{"formula": "trigonal BaMoBiO6", "sg": "No. 149", "case": "using the BaMoSbO6 cell parameters", "xc": "PBEsol+U", "near-Fermi-level density of states (DOS, window half-width ≈ 0.2 eV) [states/eV per atom]": 0.366}
{"formula": "hexagonal ordered Nb2In0.5Al0.5C", "sg": "No. 187", "xc": "HISS", "near-Fermi-level density of states (DOS, window half-width ≈ 0.2 eV) [states/eV per atom]": 0.346}
{"formula": "rhombohedral Cu3Co", "sg": "No. 166", "xc": "HSE06", "near-Fermi-level density of states (DOS, window half-width ≈ 0.2 eV) [states/eV per atom]": 0.326, "electron spin polarization in an energy window around EF [%]": -12.68, "maximum local spin moment [μB]": 2.028}
{"formula": "tetragonal La3Ga", "sg": "No. 139", "xc": "r2SCAN", "near-Fermi-level density of states (DOS, window half-width ≈ 0.2 eV) [states/eV per atom]": 1.243, "avg. Fermi velocity vF [10⁵ m/s]": 3.805, "direction-averaged Drude plasma frequency [eV]": 4.538, "intraband plasma frequency ωp (E ∥ ab) [eV]": 4.610, "bulk resistivity × MFP, directional mean [10⁻¹⁶ Ω m²]": 10.58, "bulk resistivity × MFP, basal plane [10⁻¹⁶ Ω m²]": 10.36}
{"formula": "orthorhombic Y2ZrNiCu2Al3", "sg": "No. 38", "xc": "HSE06", "remark": "doubtful: it relaxed to a cell whose proportions differ from the given one's by over 8%", "near-Fermi-level density of states (DOS, window half-width ≈ 0.2 eV) [states/eV per atom]": 0.466}
{"formula": "tetragonal BaAu4ZnIn", "sg": "No. 119", "xc": "r2SCAN", "near-Fermi-level density of states (DOS, window half-width ≈ 0.2 eV) [states/eV per atom]": 0.344}
{"formula": "Ga3AlAsSb3", "sg": "P3m1", "xc": "mBEEF", "near-Fermi-level density of states (DOS, window half-width ≈ 0.2 eV) [states/eV per atom]": 0.030}
{"formula": "rhombohedral ordered ZrSi1.5Ge0.5C2", "sg": "No. 160", "case": "at a pressure of 6 GPa", "xc": "r2SCAN", "near-Fermi-level density of states (DOS, window half-width ≈ 0.2 eV) [states/eV per atom]": 0.294}
{"formula": "orthorhombic ordered MgNi2As0.5P1.5", "sg": "No. 38", "case": "+3.6% [100]/[001] shear strain", "xc": "PBEsol", "near-Fermi-level density of states (DOS, window half-width ≈ 0.2 eV) [states/eV per atom]": 0.427, "elastic strain energy [meV per atom]": 1.700, "shear stress component [GPa]": 1.123}
{"formula": "tetragonal NbPd2Al", "sg": "No. 123", "case": "at a pressure of 6 GPa", "xc": "r2SCAN+SOC", "near-Fermi-level density of states (DOS, window half-width ≈ 0.2 eV) [states/eV per atom]": 0.551, "avg. Fermi velocity vF [10⁵ m/s]": 4.969}
{"formula": "tetragonal CaCu2AlS4", "sg": "No. 121", "xc": "MS2", "remark": "doubtful: the average over energy may be far from the value at the Fermi level itself, and can even change the other way", "near-Fermi-level density of states (DOS, window half-width ≈ 0.2 eV) [states/eV per atom]": 0.383}
{"formula": "monoclinic Ca2FeCo3Si2P2", "sg": "No. 5", "xc": "optB88-vdW", "near-Fermi-level density of states (DOS, window half-width ≈ 0.2 eV) [states/eV per atom]": 0.496}